Q: What does r2SCAN+rVV10 give for CaBe2(NH3)2F6 (P-3)?
A: The volumetric mass density is 2.16 g cm⁻³, the E_hull (compound itself excluded from the hull) is 9 meV atom⁻¹ and the cohesive energy is 4.50 eV/atom.

Q: What does rev-vdW-DF2 give for RhHg2 (P4/mmm, #123)?
A: The volumetric mass density is 13.03 g cm⁻³, the E_hull (compound itself excluded from the hull) is 27 meV atom⁻¹ and the density of states at the Fermi level is 0.34 per eV per atom.

Q: What does r2SCANh give for Ca23YPaW7O48 (P-1, #2)?
A: The volumetric mass density is 5.27 g cm⁻³ and the E_hull (compound itself excluded from the hull) is 25 meV atom⁻¹.

Task: estimate the r²SCAN result for Fe2Pd7 (Fmmm, #69).
Answer: volumetric mass density 10.90 g cm⁻³, E_hull (compound itself excluded from the hull) -7 meV atom⁻¹, cohesive energy 4.38 eV/atom and density of states at the Fermi level 0.51 per eV per atom

Task: estimate the PBEsol result for Sc3V7C8 (I4/m, #87).
Answer: volumetric mass density 5.09 g cm⁻³, E_hull (compound itself excluded from the hull) 16 meV atom⁻¹ and density of states at the Fermi level 0.35 per eV per atom

Q: What does r2SCANh give for Ta7V7MoPoO40 (Cm, #8)?
A: The volumetric mass density is 4.67 g cm⁻³ and the E_hull (compound itself excluded from the hull) is 33 meV atom⁻¹.

Q: What does r2SCAN+U give for CaMn3O4 (Pm-3m, #221)?
A: The volumetric mass density is 4.80 g cm⁻³ and the E_hull (compound itself excluded from the hull) is 33 meV atom⁻¹.

Q: What does r²SCAN give for Mo3Pd2 (I4/mmm, #139)?
A: The volumetric mass density is 10.88 g cm⁻³, the E_hull (compound itself excluded from the hull) is 92 meV atom⁻¹, the cohesive energy is 4.96 eV/atom and the density of states at the Fermi level is 0.72 per eV per atom.

Task: estimate the r2SCAN+U result for Tl2V3O8 (P4bm, #100).
Answer: volumetric mass density 5.29 g cm⁻³ and E_hull (compound itself excluded from the hull) -16 meV atom⁻¹

Task: estimate the r²SCAN result for Hf8In2Al2N5 (R-3m, #166).
Answer: volumetric mass density 11.29 g cm⁻³, E_hull (compound itself excluded from the hull) 67 meV atom⁻¹, cohesive energy 6.34 eV/atom and density of states at the Fermi level 0.24 per eV per atom

Q: What does r²SCAN give for Mg4Be6O(PO4)6 (P23, #195)?
A: The volumetric mass density is 2.46 g cm⁻³, the E_hull (compound itself excluded from the hull) is 54 meV atom⁻¹ and the cohesive energy is 5.68 eV/atom.

Task: estimate the r²SCAN result for CaBeO2 (P3121, #152).
Answer: volumetric mass density 3.21 g cm⁻³, E_hull (compound itself excluded from the hull) 33 meV atom⁻¹ and cohesive energy 5.96 eV/atom

Q: What does r²SCAN give for GdYAl2O6 (Pmn21, #31)?
A: The volumetric mass density is 6.40 g cm⁻³, the E_hull (compound itself excluded from the hull) is 2 meV atom⁻¹ and the cohesive energy is 6.84 eV/atom.

Q: What does r2SCAN+D4 give for lutetium tritelluride (LuTe3) (P-1, #2)?
A: The volumetric mass density is 6.84 g cm⁻³ and the density of states at the Fermi level is 0.188 per eV per atom.

Q: What does r2SCAN+U+rVV10 give for (H3O)PbFe5(HSO4)6(SO4)6 (P1, #1)?
A: The volumetric mass density is 2.95 g cm⁻³.

Task: estimate the r²SCAN result for MgTi2N3 (P-3m1, #164).
Answer: volumetric mass density 4.65 g cm⁻³, E_hull (compound itself excluded from the hull) -1 meV atom⁻¹, cohesive energy 5.94 eV/atom and density of states at the Fermi level 0.25 per eV per atom

Task: estimate the r2SCAN+U result for SrMnO3 (C2221).
Answer: volumetric mass density 5.42 g cm⁻³ and E_hull (compound itself excluded from the hull) -31 meV atom⁻¹

Q: What does r²SCAN give for Ti2CuAu2 (I4/mmm, #139)?
A: The volumetric mass density is 11.56 g cm⁻³, the cohesive energy is 4.36 eV/atom and the density of states at the Fermi level is 0.49 per eV per atom.

Task: estimate the r2SCAN+U result for VSbO5 (Cc, #9).
Answer: volumetric mass density 5.51 g cm⁻³ and E_hull (compound itself excluded from the hull) 37 meV atom⁻¹

Q: What does r²SCAN give for AcAlP2 (Pnma, #62)?
A: The volumetric mass density is 5.41 g cm⁻³, the E_hull (compound itself excluded from the hull) is 78 meV atom⁻¹ and the cohesive energy is 4.65 eV/atom.

Q: What does HSEsol give for SrLa12Sn2TcO24 (R-3, #148)?
A: The volumetric mass density is 6.10 g cm⁻³ and the E_hull (compound itself excluded from the hull) is 99 meV atom⁻¹.

Task: estimate the r2SCAN+rVV10 result for Cd2Sb3I (C2/c, #15).
Answer: volumetric mass density 6.02 g cm⁻³, E_hull (compound itself excluded from the hull) -5 meV atom⁻¹ and cohesive energy 2.31 eV/atom

Q: What does r²SCAN give for Na2MgSi (P63/mmc)?
A: The volumetric mass density is 1.75 g cm⁻³, the E_hull (compound itself excluded from the hull) is 2 meV atom⁻¹ and the cohesive energy is 2.23 eV/atom.

Q: What does r²SCAN give for Cs2La4IrSi11 (P-6m2, #187)?
A: The volumetric mass density is 4.97 g cm⁻³, the E_hull (compound itself excluded from the hull) is 92 meV atom⁻¹, the cohesive energy is 4.74 eV/atom and the density of states at the Fermi level is 0.16 per eV per atom.